Relaxed structures from a DFT study of the gas-phase insertion MoBr4 + SiH2 → Mo(SiH2Br)Br3

They can include metastable forms and fragments. Learned potentials proposed many of the starting structures.

A free molecule (4 Br, 2 H, 1 Mo and 1 Si atoms, triplet), relaxed in ωB97X-D3(BJ):
8
pbc="F F F"
Mo 0.172 1.318 0.369
Br 1.975 0.838 1.808
Br 0.517 2.066 -1.838
Br -1.976 1.555 1.316
Si -0.281 -1.009 -0.223
H -1.412 -1.133 -1.174
H -0.533 -1.849 0.972
Br 1.539 -1.788 -1.23

A free molecule (4 Br, 2 H, 1 Mo and 1 Si atoms, singlet), relaxed in ωB97X-D3(BJ):
8
pbc="F F F"
Mo -0.051 0.874 -1.054
Br 0.99 -0.601 -2.567
Br -2.401 1.029 -1.091
Br 1.138 2.57 0.064
Si -0.119 -0.677 0.823
H -0.819 -1.94 0.486
H -0.728 -0.073 2.032
Br 1.99 -1.181 1.307

The reactants' complex (4 Br, 2 H, 1 Mo and 1 Si atoms, triplet), relaxed in ωB97X-D3(BJ):
8
pbc="F F F"
Mo 0.36 -0.558 -0.49
Br -0.127 -2.088 1.246
Br -1.23 1.169 -1.23
Br 2.652 -0.005 -0.666
Br 0.086 -1.933 -2.447
Si -0.625 1.857 1.07
H -1.628 0.847 1.598
H 0.512 0.712 0.918
